Ga2AlSb3 (Imm2), (100) surface, 6.5 Å film by TPSS -> electron affinity (EA) 4.6 eV
Si3CGe2 (I-4m2), Al substituting for Si (next to 4 Ge), 16.7% Al by PBE+D2 (remark: doubtful) -> density of states within about 0.4 eV of the Fermi energy 0.210 states/eV per atom
Pb2SeSO6 (Pm) by DFT-PBEsol -> transverse wave speed cT in a polycrystalline solid 1.709 km s⁻¹, Debye temperature from elastic wave velocities 231.5 K, energy relative to the composition-weighted average of PbSO3 and PbSeO3 in their P21/m forms -0.102 meV atom⁻¹
hexagonal close-packed Tc, (10-10) face, 11.8 Å thin film by DFT-PBE (remark: doubtful: it includes the strain energy of another functional's geometry) -> surface formation energy 2.5 J/m^2
CuPt-ordered Ga2PAs (R3m), neutral Ga vacancy (next to 1 As and 3 P), 28-atom cell by SCAN (remark: doubtful: the moment doesn't fit the electron count, so bands are partly filled on this k-mesh) -> total spin moment ms of the cell 1.653 μ_B, largest single-site spin moment (m_max) 0.164 μ_B
Li2Ag (R3m), (11-20) surface, 5.9 Å film by DFT-PBEsol -> work function Φ 3.0 eV
AsCdCs4P (#160), (11-20) face, 9.3 Å thin film by DFT-PBEsol -> electron affinity (EA) 2.1 eV
C6MoNbTa4 (#8) by PET-MAD-S 1.6 (machine-learned potential) -> cell volume per atom 11 A^3/atom
MgO2Zn (#166), (11-20) face, 7.5 Å thin film by r2SCAN+D3(BJ)-ATM -> valence band maximum below the vacuum level 4.9 eV
AuCuSn2 (#164), (10-10) face, 11.2 Å thin film by DFT-PBE -> surface formation energy 0.6 J/m^2
diamond cubic Si, (001) face, H-capped slab of thickness 14.9 Å by DFT-PBE -> calculated minimum direct band gap 1.034 eV; vs expt.: bulk Si (diamond, Fd-3m): smallest direct gap 3.4 eV (approximate)
InGaTe2 (R-3m) by DFT-PBEsol -> formation enthalpy -0.3 eV atom⁻¹